Computed values

[transition-state theory on optB88-vdW//r2SCAN+rVV10 (no better than guessing on published processes)] pristine Mo(110) compared with an amorphous Si₃N₄ surface carrying 4.3 NH₂ and 4.3 NH groups per nm², initial uptake of bis(cyclopentadienyl)dihydridomolybdenum after the inhibitor bis(dimethylamino)dimethylsilane (100 Pa; a layer with a one-molecule gap in each cell wherever it stays), precursor gas at 10 Pa (remark: r2SCAN+rVV10 missed its lab check on sticking probabilities; first steps on ideal surfaces, not a film's selectivity; one patch of a glass that a learned potential made; the slab has a lower form; this approach missed its lab check on selectivity; uptake on Mo(110) may be too high): decadic logarithm of the uptake rate ratio r(Mo(110))/r(Si₃N₄) at 150 °C = 18.5, decadic logarithm of the uptake rate ratio r(Mo(110))/r(Si₃N₄) at 250 °C = 16.1, decadic logarithm of the uptake rate ratio r(Mo(110))/r(Si₃N₄) at 350 °C = 14.3
[detailed balance with unit sticking on rev-vdW-DF2] adsorbed I2 on Si-terminated NbSi₂(10-12) (remark: this method missed its lab check on binding energies; some starts fell apart, so it may be short-lived): common logarithm of the desorption rate coefficient k_des in s⁻¹ at 200 °C = 8.0, common logarithm of the desorption rate coefficient k_des in s⁻¹ at 300 °C = 9.2, common logarithm of the desorption rate coefficient k_des in s⁻¹ at 400 °C = 10.0
[ωB97M-V//ωB97X-D3(BJ)] gas-phase dissociation GaBr3(PMe3)⁻ → GaBr3⁻ + PMe3 (remark: not checked against measurements): energy change on dissociation at 0 K = 0.39 eV
[r2SCAN+rVV10] otherwise H-covered Si(001)-2×1 with rebonded SB steps, reaction H2Se(g) → SeH* + H* (dissociative adsorption) at two neighbouring rebonded atoms at a step's foot (bare Si and bare Si), 4.73 nm² cell (remark: not checked against measurements): E_ads before reaction (negative = bound) = -0.30 eV, reaction energy with the separated reactants as the zero of energy, to the product = -2.98 eV
[r2SCAN on r2SCAN+rVV10 geometries] amorphous SiCN:H dielectric whose H atomic fraction is 39% (represented by Si₃₆N₂₂C₂₈H₅₄), reaction Si-H + H2S → Si-SH + H2 of one molecule with one Si-H bond, at one 1.5 Å bond picked for a low product, with the attacked Si bonded to 1 H, 1 N and 2 C, and the leaving H to 1 Si (remark: not checked against measurements; the glass is a bond-switching model): pre-reactive complex energy relative to the separated reactants (free molecule and empty glass) = -0.18 eV
[ωB97M-V/C-PCM//B3LYP-D4] attack by H₂O₂, with retention of its O–O bond, that ruptures the Ta–O bond of a TaO(OH)₂-OTaO(OH)₂ cluster representing Ta₂O₅ in aqueous medium, 1 M etchant, 3 more waters treated explicitly, bond from the metal to the incoming group forms first (remark: this method missed its lab check; the metal has fewer neighbors than in many solids, so may react far more easily than its film; the metal may hold too few waters; ωB97M-V's barriers on metals are below measured ones; forms with a further bridge, which can be much lower, were left out): ΔG‡(25 °C, largest rise from reactants or any earlier minimum) = 68.2 kJ mol⁻¹, log₁₀(k_TST/s⁻¹) per bond (25 °C, [etchant] = 1 M) = 0.8
[DFT-r2SCAN] Si at the Cu/TiN coincidence phase boundary with (111) planes facing each other and Ti-terminated TiN, A = 0.66 nm² per solute, coincidence lattice of 4:3 surface meshes, azimuthal rotation 30°, TiN strained by -2.4% and -2.4% (remark: not checked against measurements; an idealized interface, with no sites tried inside the TiN; the conductor would break within itself first): E_seg^FS, solute from a bulk substitutional site in Cu to the Cu fracture surface (negative = binding) = -0.44 eV
[r2SCAN+rVV10] rock salt-type AlN:Be,Hf (4.17% Be, 4.17% Hf, relative to all cations), zero stress, one Al₄₄Be₂Hf₂N₄₈ special quasirandom structure (SQS): cell volume normalised by the number of cation sites = 16.78 Å3
[HISS] H_i in low-density a-InGaZnO₄ (ρ = 4.75 g/cm³) (remark: a learned potential made the glass; not checked against measurements): site-to-site standard deviation of the minimum single-hop proton migration barrier to another O, q = +1 = 0.29 eV
[PBEsol + Landauer transport] Zn segregated to the Σ11 (113)[1-10] symmetric tilt GB in face-centred cubic Rh, on Rh sites, solute coverage 2.78 atoms/nm² (remark: the same calculation in r2SCAN missed its lab check on pure metals' clean boundaries; may not be converged): increase in resistance-area product over the clean boundary = 0.125 fΩ m², areal resistance = 0.326 fΩ m², electron reflection coefficient R (mean) = 43.3 %, areal Landauer conductance = 1.329 ×10¹⁵ S/m²
[B2GP-PLYP-D3(BJ)//ωB97X-D3(BJ)] gas-phase dissociative ionization e⁻ + GaCl3(OMe2) → GaCl2(OMe2) + Cl⁺ + 2 e⁻ (remark: not checked against measurements): thermochemical reaction threshold ΔE(0 K) = 17.33 eV
[scalar-relativistic ωB97M-V] an isolated pair of neutral N and Ir atoms, lowest electronic state found, relative to the separate atoms (remark: not checked against measurements; lacks spin-orbit coupling, which matters here): interaction potential at an internuclear distance of 0.8 Å = 134.6 eV, interaction potential at an internuclear distance of 0.9 Å = 73.38 eV, interaction potential at an internuclear distance of 1 Å = 38.59 eV, interaction potential at an internuclear distance of 1.1 Å = 18.39 eV, interaction potential at an internuclear distance of 1.2 Å = 6.653 eV, interaction potential at an internuclear distance of 1.3 Å = 0.042 eV
[HSE06-D3//r2SCAN+rVV10] SiH₄ adsorbed on hydroxylated monoclinic ZrO₂(-111) with 4.5 × 10¹⁴ bridging OH per cm², molecular adsorbate, areal density 0.75 nm⁻² (remark: not checked against measurements; a bond of the surface opens): adsorption energy, negative when adsorption is favourable = -1.15 eV
[DFT (LDA)] vacancy-compensated Zn-doped Pca2₁ ZrO₂, Zn on 3.12% of cation sites and vacancies on 1.56% of O sites, zero stress, single Zr₃₁ZnO₆₃ SQS, homogeneous polarization switching via the tetragonal phase (remark: the same calculation in r2SCAN+rVV10 missed its lab check; real films switch at far lower fields): E_c (intrinsic, max. path slope, forward) = 7.9 MV/cm, intrinsic coercive field from the maximum slope of the switching path, backward = 7.5 MV/cm
[rev-vdW-DF2] cleavage of bromine from surface-bound TaBr₄, with TaBr₃ and Br both staying adsorbed, on TaSi₂(10-12) terminated by silicon (remark: this method missed its lab check): forward activation barrier from the adsorbed reactant = 0.04 eV
[non-spin-polarized r2SCAN+rVV10//rev-vdW-DF2] formation of SiH₂SiH₂* and SiH₃* from SiH₃SiH₂SiH₂* on PtSi(011) (remark: the same calculation in rev-vdW-DF2 missed its lab check; these minima needn't be the lowest): forward E_b with the local minimum just ahead of the TS on the path as initial state = 0.467 eV, reverse reaction barrier, E_b,rev, from the minimum reached by downhill relaxation from the TS to the product side = 1.271 eV
[ωB97M-V/SMD//B3LYP-D4] aqueous-phase scission of the indium–arsenic bond in InCl₂(H₂O)-AsH₂ (a molecular model for InAs) by the OH⁻ ion, 3 additional explicit water molecules, 1 M etchant, hydrolysis (remark: this method missed its lab check; the metal has fewer neighbors than in many solids, so may react far more easily than its film; the metal may hold too few waters; ωB97M-V's barriers on metals are below measured ones): gas-phase electronic contribution to ΔG‡ at 25 °C = 180.5 kJ mol⁻¹, continuum solvation component of the Gibbs free energy barrier at 25 °C = -56.7 kJ mol⁻¹, ΔZPVE term in ΔG‡ (25 °C) = -13.4 kJ mol⁻¹, thermal enthalpy contribution to the Gibbs free energy of activation at 25 °C = -3.3 kJ mol⁻¹, entropic contribution (−TΔS‡) to the Gibbs free energy of activation at 25 °C = 7.8 kJ mol⁻¹
[DFT-r2SCAN] ruthenium metal (#194), substitutional Os solute on the Ru site at the (0001) growth fault (I1) (remark: not checked against measurements): segregation energy at the site closest to the fault plane (negative = bound) = 0.014 eV, minimum segregation energy among sites near the fault, negative if attractive = -0.007 eV
[TASK] missing O atom near the interface of amorphous HfO₂ with amorphous Al₂O₃, d = 1.0 Å from interface 2 into a-Al₂O₃, first shell 2 Al / 1 Hf (remark: one site in one model; shallow levels aren't counted; a lower structure may be missing): stable charge state at the a-HfO₂ VBM = 2 e, stable charge state with the Fermi level at the conduction band minimum of a-HfO₂ = 0.00 e
[ωB97M-V//ωB97X-D3(BJ)] gas-phase reaction CHI⁻ → CH⁻ + I (remark: not checked against measurements): energy change on dissociation at 0 K = 3.07 eV
[RPBE-D3//r2SCAN+rVV10] bis(1-dimethylamino-2-propoxo)copper adsorbed on hydroxylated α-Al2O3(0001), with 15.3 bridging OH per nm², molecular adsorbate, areal density 0.73 nm⁻² (remark: not checked against measurements): adsorption energy, negative when adsorption is favourable = -1.55 eV
[PBE0-D3(BJ)//ωB97X-D3(BJ)] reaction of BF₃ with HCl to form BClF₂ and HF in the gas phase (remark: the same calculation in ωB97M-V missed its lab check on activation energies): activation enthalpy at 298 K relative to the separated reactants on the singlet surface = 99.5 kJ mol⁻¹
[BEEF-vdW on rescaled rev-vdW-DF2 geometries] W_Pt in the outermost atomic layer of Pt(111) (remark: the same calculation in rev-vdW-DF2 missed its lab check on pure metals; reference state: run without spin, though it may be magnetic): energy of the impurity at this site relative to the same kind of site 4.6 Å deep (negative means more stable here) = 1.12 eV
[RPBE + dilute-defect thermodynamics] Zr4Al3 (P6/mmm), 0.2 at.% excess Al (remark: the same calculation in r2SCAN missed its lab check on diffusion in compounds): effective activation energy of Zr vacancy diffusion along the c axis at 300 °C (formation + migration) = 1.68 eV
[DFT-r2SCAN] IrAl (#221), off-center N on the Al site: defect relaxation volume (216-site supercell) = 0.3 Å3, shortest defect–Al distance = 1.80 Å, off-center displacement of the N defect atom = 1.44 Å, Bader net charge of the nitrogen atom forming the defect = -1.41 e
[r2SCAN+rVV10//rev-vdW-DF2] loss of one Cl atom from adsorbed SiBr₂Cl₂ to the surface, forming SiBr₂Cl* and Cl*, on Si-terminated MoSi₂(112) in the tetragonal phase (remark: not checked against measurements): reaction energy relative to isolated adsorbed species, without coadsorbate interactions = -1.60 eV
[r2SCAN-D4/SMD//B3LYP-D4] aqueous hydrolysis of the Si–O bond in the Zr silicate model cluster Si(OH)₃-OZr(OH)₃ with the assistance of H₃PO₄, 3 added explicit waters, c(etchant) = 1 mol/L, along the associative path (remark: this method missed its lab check; in ωB97M-V/SMD it lies below a neighboring minimum, so is no barrier from that side; includes the metal's uptake of water; the metal may hold too few waters; forms with a further bridge, which can be much lower, were left out): G_rel of the 2nd TS (H transfer, 25 °C, reference: reactants at infinite separation) = -4.0 kJ mol⁻¹
[r2SCAN+rVV10//rev-vdW-DF2] reaction Al(iPr-amd)(C2H5)* → Al(C2H5)* + iPr-amd* on Al-terminated θ-CuAl2(001), iPr-amd: N,N'-diisopropylacetamidinate (remark: the same calculation in rev-vdW-DF2 missed its lab check; DFT didn't follow the whole path): forward activation barrier from the adsorbed reactant = 1.10 eV
[B2GP-PLYP-D3(BJ)//ωB97X-D3(BJ)] gas-phase dissociative electron attachment e⁻ + MeOCH2CH2OMe → CH3OCH2CH2OCH2⁻ + H, parent molecule: 1,2-dimethoxyethane (remark: not checked against measurements): thermochemical reaction threshold ΔE(0 K) = 3.99 eV
[r2SCAN+rVV10] Co adatom on a free-standing InSe monolayer containing a single top-layer Se vacancy (remark: not checked against measurements; from below, a trap on the path costs more to leave): through-sheet diffusion barrier from above, starting at the landing site = 0.76 eV, activation energy for passing through the sheet from below, starting from the landing site = 0.38 eV
[DFT-HSE06] wurtzite zinc(II) oxide, Ru substitutional on Zn (RuZn), ground-state configuration in each charge state (remark: not checked against measurements): relaxation volume at charge +2, Fermi level at the top of the valence band = 10.2 Å3, relaxation volume (charge state +2, electron reservoir at the CBM) = 15.4 Å3, slope of defect formation energy vs. (001) biaxial tensile strain, charge state +2, Fermi level at VBM = -161 meV/%, linear coefficient of E_f(ε) for uniaxial stress in the [100] direction, ε > 0 in tension, charge state +2, ε_F at the VBM = -45 meV/%
[DFT-r2SCAN] the Σ19 (331)[1-10] symmetric tilt grain boundary in L12 Al3Sc (remark: not checked against measurements): grain boundary formation energy = 1.101 J m-2, area-normalized excess volume = 0.43 Å